Computed values

Calculations on MnRh2Al3 (space group No. 123) (+1.5% equibiaxial strain in (001), other strain components zero) with PBEsol+SOC yield a theoretical band gap of 0.00 eV.

Calculations on TaAu4 (space group No. 12) (in the VAu4 lattice) with optB88-vdW yield a theoretical band gap of 0.00 eV.

With DFT-LDA, we obtain for VMoSSe3 (space group No. 156) a theoretical band gap of 0.00 eV.

Calculations on Mg2SeTe (space group P3m1) with HSE yield a theoretical band gap of 2.65 eV.